We ran r²SCAN+rVV10 on BaSiP2 [I-42d] and found that its mean Bader charge on barium atoms is 1.38 e, its mean Bader charge on silicon atoms is 1.93 e and its mean Bader charge on phosphorus atoms is -1.66 e.
We ran DFT (r2SCAN) on orthorhombic HfTa₅ [Cmmm, #65] and found that its mean Bader charge on hafnium atoms is 0.93 e and its mean Bader charge on tantalum atoms is -0.19 e.